Calculated properties

We ran r2SCAN ΔSCF on r2SCAN+rVV10 geometries on a C atom (bonded to H and 2 C, and to 2 Mo of the surface) of intact adsorbed Mo(C6H6)2 on bare (110)-oriented molybdenum surface (adsorbate coverage of 0.89 per nm²) (remark: its lab check passed, but had no case like this; partly dissociated, with a bond stretched by over 18%) and found that its binding energy of the C 1s photoemission line (zero at the Fermi level, calibrated using one measured line) is 284.50 eV. When a C atom (in C6H16HfN2; bonded to 2 H, N and C; one of 2 alike) of the adsorbed product of the step O-H* + O-Hf(NEtMe)3* → (O)2Hf(NEtMe)2* + HNEtMe (earlier: Hf(NEtMe)4 binds at O-H and loses NEtMe as HNEtMe) on amorphous HfO2 with 6.7 OH per nm² (coverage 0.84 per nm²) is calculated with PBEsol ΔSCF on r2SCAN+rVV10 geometries (remark: its lab check passed, but had no case like this; one small patch, and a learned potential made the glass; the product may have lower forms), the BE(C 1s) relative to E_vac of the surface prior to adsorption (single-line experimental calibration) is 290.10 eV. We ran RPBE ΔSCF on r2SCAN+rVV10 geometries on a C atom (in C12H33HfN4, which has no bond to the surface; bonded to 2 H, N and C; C-N 1.46 Å, C-C 1.51 Å) of reacted Hf(NEtMe)4 (turned into C12H33HfN4 (with H from the slab, with no bond to the surface)) on Ru(0001) fully covered with fcc-site H (adsorbate coverage of 0.63 per nm²) (remark: its lab check passed, but had no case like this; other products may be lower; the hole is probably overscreened in this small cell) and found that its binding energy of the C 1s photoemission line (zero at the Fermi level, calibrated using one measured line) is 286.02 eV. We ran r2SCAN ΔSCF on r2SCAN+rVV10 geometries on a C atom (bonded to 2 H, N and C; one of 2 alike) of intact adsorbed trimethyl(pyrrolidino)silane on bare (110)-oriented tungsten surface (adsorbate coverage of 0.88 per nm²) (remark: its lab check passed, but had no case like this) and found that its binding energy of the C 1s photoemission line (zero at the Fermi level, calibrated using one measured line) is 285.72 eV. We ran PBEsol ΔSCF on r2SCAN+rVV10 geometries on a C atom (in C8H19HfN2O2; bonded to 3 H and C; C-C 1.53 Å; one of 2 alike) of the adsorbed product of the step O-Hf(NEtMe)3* + AcOH → O-Hf(NEtMe)2(OAc)* + HNEtMe (earlier: Hf(NEtMe)4 binds at O-H and loses NEtMe as HNEtMe) on α-cristobalite SiO2(101) with 4.9 single silanols per nm² (coverage 0.61 per nm²) (remark: its lab check passed, but had no case like this; the product may have lower forms) and found that its BE(C 1s) relative to E_vac of the surface prior to adsorption (single-line experimental calibration) is 289.68 eV. We ran r2SCAN ΔSCF on r2SCAN+rVV10 geometries on a C atom (in C3H9Si; bonded to 3 H and Si; C-Si 1.86 Å; one of 2 alike) of reacted SiMe3Cl (split into C3H9Si (on O) and Cl (on Zr)) on (001) facet of monoclinic-phase ZrO₂, fluorinated to 7.5 bridging F per nm² (adsorbate coverage of 0.93 per nm²) (remark: its lab check passed, but had no case like this; other products may be lower) and found that its BE(C 1s) relative to E_vac of the surface prior to adsorption (single-line experimental calibration) is 289.17 eV. We ran PBEsol ΔSCF on r2SCAN+rVV10 geometries on a C atom (bonded to O and 2 Co; one of 2 alike) of intact adsorbed Co2(CO)8 on bare Cu(111) (coverage 1.14 per nm²) (remark: its lab check passed, but had no case like this; at best metastable, as a reacted form is lower) and found that its binding energy of the C 1s photoemission line (zero at the Fermi level, calibrated using one measured line) is 286.04 eV. We ran r2SCAN ΔSCF on r2SCAN+rVV10 geometries on a C atom (in a molecule with no bond to the surface; bonded to H, O and C) of intact adsorbed benzaldehyde on Si(100)-(2×1) with one OH and one H coadsorbed on each dimer in a non-alternating arrangement along the row (adsorbate coverage of 0.85 per nm²) (remark: its lab check passed, but had no case like this; the surface is metastable, as it has a lower form; at best metastable, as a reacted form is lower; less sure, as electrons probably drifted into a level that the hole pulls down; a charge-transfer final state, so the main line may lie higher) and found that its BE(C 1s) relative to E_vac of the surface prior to adsorption (single-line experimental calibration) is 291.21 eV. We ran HSE06 ΔSCF on r2SCAN+rVV10 geometries on a C atom (in a molecule with no bond to the surface; bonded to 2 H and 2 C; one of 2 alike) of intact adsorbed Ru(EtCp)2 on hydroxyl-covered (0001) face of alpha-Al₂O₃ bearing 15.3 bridged OH groups per square nanometre (adsorbate coverage of 0.73 per nm²) (remark: its lab check passed, but had no case like this) and found that its BE(C 1s) relative to E_vac of the surface prior to adsorption (single-line experimental calibration) is 289.72 eV. When a C atom (bonded to H and 2 C; one of 2 alike) of intact adsorbed pyrrole on bare cubic TaN(100), distorted (coverage 0.65 per nm²) is calculated with RPBE ΔSCF on r2SCAN+rVV10 geometries (remark: its lab check passed, but had no case like this; the thin slab distorts; the surface is metastable, as it has a lower form; the slab is probably too thin, so it may be 0.4 eV off), the binding energy of the C 1s photoemission line (zero at the Fermi level, calibrated using one measured line) is 284.59 eV. We ran PBEsol ΔSCF on r2SCAN+rVV10 geometries on a surface C atom (bonded to 3 C, and to C of the adsorbate; 0.1 Å above the adsorbate-free surface's top heavy atom; one of 2 alike) beside reacted acetylacetone (enol) (split into C5H7O2 (on C) and H (on C)) on hydrogen-free diamond(100) (2×1) symmetric-dimer surface (adsorbate coverage of 0.99 per nm²) (remark: other products may be lower) and found that its BE(C 1s) relative to E_vac of the surface prior to adsorption (single-line experimental calibration) is 290.66 eV and its ΔE_B(C 1s) relative to the substrate line is -0.40 eV. When a C atom (bonded to H, 2 C and Ru; C-C 1.50 to 1.51 Å, C-Ru 2.14 Å) of intact adsorbed RuCp2 on RuAl(110) (clean surface) (adsorbate coverage of 1.00 per nm²) is calculated with RPBE ΔSCF on r2SCAN+rVV10 geometries (remark: its lab check passed, but had no case like this; partly dissociated, with a bond stretched by over 18%; at best metastable, as a reacted form is lower), the binding energy of the C 1s photoemission line (zero at the Fermi level, calibrated using one measured line) is 283.93 eV. We ran PBEsol ΔSCF on r2SCAN+rVV10 geometries on a C atom (in a molecule with no bond to the surface; bonded to 3 H and N; one of 8 alike) of intact adsorbed Sn(NMe2)4 on β-Si₃N₄ (0001) with surface densities of 6.0 nm⁻² for NH₂ and 6.0 nm⁻² for NH (adsorbate coverage of 0.67 per nm²) (remark: its lab check passed, but had no case like this) and found that its BE(C 1s) relative to E_vac of the surface prior to adsorption (single-line experimental calibration) is 290.42 eV. We ran r2SCAN ΔSCF on r2SCAN+rVV10 geometries on a C atom (in C2H5O; bonded to 3 H and C) of the adsorbed product of the step OH* + EtOH → OEt* + H2O on OH-terminated β-Ga₂O₃(010) with 5.8 terminal and 5.8 bridging hydroxyls per nm² (adsorbate coverage of 0.73 per nm²) (remark: its lab check passed, but had no case like this; the product may have lower forms) and found that its BE(C 1s) relative to E_vac of the surface prior to adsorption (single-line experimental calibration) is 289.65 eV. We ran PBEsol ΔSCF on r2SCAN+rVV10 geometries on a C atom (bonded to O and 2 C) of intact adsorbed acetylacetone (enol) on clean (111) facet of bixbyite-structured In₂O₃ (adsorbate coverage of 0.56 per nm²) (remark: at best metastable, as a reacted form is lower) and found that its BE(C 1s) relative to E_vac of the surface prior to adsorption (single-line experimental calibration) is 291.08 eV. We ran r2SCAN ΔSCF on r2SCAN+rVV10 geometries on a C atom (in C2H5; bonded to 3 H and C) of reacted ZnEt2 (split into C2H5Zn (on Ge) and C2H5 (on Si)) on bare Si0.5Ge0.5(100), with buckled dimers (p(2×2)) (coverage 0.82 per nm²) (remark: its lab check passed, but had no case like this; one random arrangement of the alloy; other products may be lower) and found that its BE(C 1s) relative to E_vac of the surface prior to adsorption (single-line experimental calibration) is 289.40 eV.